Formula; Symmetry; Theory; Formation energy [eV/atom]
Cu4In3Bi intermetallic; C2/m; PBEsol; 0.05
lanthanum yttrium lutetium oxide (La3YLu2O9); P3m1; r2SCAN; -3.75